DFT results

r2SCAN on HSE06 geometries gives the Ta_Zr–Vac_O complex in m-ZrO2 (charge 0, spin 1/2, on the O site with 4 Zr at a mean 2.21 Å, about C1 symmetry, nucleus: Zr with 7 O at 2.05 to 2.27 Å, 3.42 Å from the atom with the most spin) (remark: hardly checked against measurements for such a metal; the isotropic part lacks core polarization; in a test radical the isotropic part was over 25% off the all-electron value) a ⁹¹Zr anisotropic hyperfine coupling constant b (A∥ = a + 2b) of 0.39 MHz.